First-principles data

| compound | symmetry | case | method | remark | result |
|---|---|---|---|---|---|
| Al₆C₃N₂ | R3̄m | Se dopant on a N site (Se_N), sublattice concentration 1/8 | optB88-vdW | doubtful | cell spin magnetic moment 0.125 Bohr magnetons; highest spin moment of any atom 0.003 Bohr magnetons |
| B2 CoAl | Pm3̄m | Ru dopant on a Co site (Ru_Co), sublattice concentration 1/16 | LDA | doubtful: it includes the strain energy of another functional's geometry | substitution energy 0.01 eV |
| Ti₂RuB₂(100) | P4/mbm | film thickness 5.8 Å | HISS | - | electronic density of states near the Fermi level (within about 0.2 eV) 0.380 states/eV per atom |
| Mn3O4 | I41/a | - | PBEsol+DMFT | - | largest persistent d-electron local moment in the paramagnet 4.809 Bohr magnetons; largest unscreened (instantaneous) d-shell local moment 4.829 Bohr magnetons |
| Hf2TiSe4Te2 | C2/m | - | BEEF-vdW | doubtful | electronic density of states near the Fermi level (within about 0.4 eV) 0.337 states/eV per atom |
| Sc₂In₃AlN₆ | Pmm2 | neutral Sc-site vacancy (V_Sc) (site 2 of 2), 48-atom supercell, elemental reference states | MACE-MPA-0 (machine-learned potential) | - | defect formation energy 6.18 eV |
| PaO₂(110) | Fm3̄m | film thickness 5.7 Å | r2SCAN | - | electronic density of states near the Fermi level (within about 0.2 eV) 1.352 states/eV per atom |
| InAlSb₂ | P4̄m2 | - | r2SCAN | - | length of lattice vector a 4.501 Å; unit-cell parameter c 6.362 Å |
| Ti₆Pb₂O(101̄0) | P3̄m1 | film thickness 20.6 Å | vdW-DF2 | - | electron work function 4.32 eV |
| Cu₂FeSnS₄(100) | I4̄2m | film thickness 10.8 Å | HSE03 | not the ground state | net spin moment 0.50 Bohr magnetons per atom |
| Ir3Co | I4/mmm | (100) surface, 7.5 Å film | PBEsol+DMFT | - | calculated electronic band gap 0.00 eV |
| ScTiMn₄ | F4̄3m | Ta dopant on a Sc site (Ta_Sc), sublattice concentration 1/4 | r2SCAN | doubtful | length of lattice vector a 6.863 Å; average distance from the impurity site to the 16 nearest atoms 2.859 Å; lattice volume change on a per-atom basis -0.569 % |
| Ag2CdGeSe2Te2 | Fmm2 | (110) surface, 9.2 Å film | HSE06 | - | ionization energy 5.56 eV |
| PtNi₈(100) | I4/mmm | film thickness 3.7 Å | HSEsol | doubtful: the cells may be in different spin or electronic states, so their differences needn't come from the stated change | net spin moment 0.93 Bohr magnetons per atom |
| Ca₃PtGa₃Sn₂ | P31m | - | mBEEF | - | electronic density of states near the Fermi level (within about 0.4 eV) 0.363 states/eV per atom |
| InGaAl₂N₄ | P3m1 | neutral In-site vacancy (V_In) (site 2 of 2), 48-atom simulation cell | r2SCAN | - | cell spin magnetic moment 3 Bohr magnetons; highest spin moment of any atom 0.661 Bohr magnetons |
| Na2ScSbSe4 | P2/m | - | PET-OMat-S+D3(BJ) (machine-learned potential) | - | compression modulus 45 GPa |
| Mo₆GaSi | Pm3̄ | Nb dopant on a Mo site (Nb_Mo), sublattice concentration 1/24 | HISS | - | electronic density of states near the Fermi level (within about 0.4 eV) 0.367 states/eV per atom |
| SrCa₂O₃ | P3̄m1 | In dopant on a Ca site (In_Ca), sublattice concentration 1/8 | r2SCAN | - | cell spin magnetic moment 0.998 Bohr magnetons; highest spin moment of any atom 0.341 Bohr magnetons |
| Ga₅As₄Sb | Cm | Pb dopant on a Ga site (Pb_Ga) (site 2 of 5), sublattice concentration 1/15 | PET-MAD-S 1.6+D3(BJ) (machine-learned potential) | - | substitution energy 1.57 eV |
| TiNi₂Si₆ | C2/m | - | SevenNet-l3i5 (machine-learned potential) | doubtful: it relaxed to a cell whose proportions differ from the given one's by over 8% | cell volume per atom 14.3 Å3/atom |
| FeCo5Al6 | Cmmm | (010) surface, 12.0 Å film | HISS | - | electron work function 4.65 eV |
| CdHg₂Se₃ | Cc | - | LDA | doubtful: it includes the strain energy of another functional's geometry | formation energy per atom -0.30 eV atom⁻¹ |
| Sc₂ZrNiCu₂Al₃ | Amm2 | neutral Sc-on-Cu antisite defect (Sc_Cu), 36-atom simulation cell | HSE06 | - | electronic density of states near the Fermi level (within about 0.4 eV) 0.499 states/eV per atom |
| HgZnO₂ | R3̄m | - | HSE06 | doubtful | hole effective mass (harmonic mean over directions) 1.196 m0 |
| MgNi₂Si₂ | - | (100)-oriented slab, thickness ≈ 11 Å, indices referred to the ordered cell, Cd substituted for the outermost Mg | PBEsol | - | calculated electronic band gap 0.00 eV |
| Ca6SeS5 | C2/m | - | PBEsol | - | formation energy per atom -2.17 eV atom⁻¹ |
| In₄PAsBiSb | Pm | - | PBEsol | - | polycrystalline shear modulus in the Voigt-Reuss-Hill approximation 20.04 GPa; isotropic Young's modulus in the Voigt–Reuss–Hill (VRH) scheme 52.73 GPa; highest Γ-point phonon frequency of the simulation cell 272.6 cm⁻¹; formation energy referenced to the Amm2 phases of In₄PAsSb₂ and In₄PAsBi₂ 1.780 meV atom⁻¹; VRH Poisson's ratio 0.316; longitudinal sound velocity v_l (polycrystalline) 3.537 km/s |
| Zr2Pt2SnSi | R3m | - | PBEsol | - | compression modulus 156 GPa |
| LaPd₂Ga₂ | P4/nmm | - | OFR2 | - | electronic density of states near the Fermi level (within about 0.2 eV) 0.709 states/eV per atom |
| Y₃AuAl₃Ge₂ | P31m | Sr dopant on an Y site (Sr_Y), sublattice concentration 1/9 | HSE06 | - | substitution energy 1.07 eV |
| Co3CuAl3 | R3m | Hg substituting for Al (next to 6 Al and 6 Co), 16.7% Hg | optPBE-vdW | - | electronic density of states near the Fermi level (within about 0.4 eV) 0.793 states/eV per atom; highest spin moment of any atom 1.660 Bohr magnetons |